MgBe3Se4 in P63mc
functional: PET-OMat-S+D3(BJ) (machine-learned potential)
elastic Debye temperature: 353.7 K